formula  symmetry  functional  result
monoclinic C₁₂H₁₂N₄  P2₁/c  r2SCAN+rVV10  me*[010] 2.3 mₑ; me* along c 2.4 mₑ
monoclinic C₈H₆O₅Zn  C2/c  HSE  theoretical minimum direct band gap 4.06 eV; theoretical band gap including spin-orbit coupling 4.05 eV